We ran r²SCAN+rVV10 on B2H6 adsorbed on H-terminated Si(100)-(2×1) with one H per dimer atom (molecularly adsorbed at 0.85 per nm²) (remark: not checked against measurements) and found that its adsorption energy (negative if bound) is -0.18 eV.
When C2H2* dissociation to CHC* + H* on Ni-terminated δ-Ni2Si(100) (cell axes ordered b < a < c) is calculated with harmonic transition-state theory on rev-vdW-DF2 (remark: this method missed its lab check on barriers), the log10 of the forward rate constant in s⁻¹ (200 °C) is 3.8, the log10 of the forward rate constant in s⁻¹ (300 °C) is 5.5, the log10 of the forward rate constant in s⁻¹ (400 °C) is 6.8, the log10 of the backward rate constant in s⁻¹ (300 °C, per site at unit coverages) is 7.9 and the log10 of the reaction probability per collision from the gas (300 °C) is 0.0.